{"formula": "rhombohedral Ca4S3 (10-11)", "sg": "R-3m, No. 166", "case": "3.4 Å thick film", "xc": "r²SCAN", "surface energy [J/m2]": 0.79}